DFT-r2SCAN predicts that C49 HfGe2 (at T = 600 K) has a frequency at 50% cumulative lattice thermal conductivity of 89 cm⁻¹ and a frequency at 90% cumulative lattice thermal conductivity of 160 cm⁻¹.

DFT-r2SCAN gives cubic AlAs (at T = 300 K) a frequency at 50% cumulative lattice thermal conductivity of 83 cm⁻¹ and a frequency at 90% cumulative lattice thermal conductivity of 125 cm⁻¹.